{"formula": "trigonal ordered Sn0.125Si0.875", "sg": "P3m1, No. 156", "case": "neutral tin vacancy (V(Sn)), 32-atom cell", "xc": "DFT-LDA", "DOS within ~0.4 eV of E_F [states/eV per atom]": 0.213}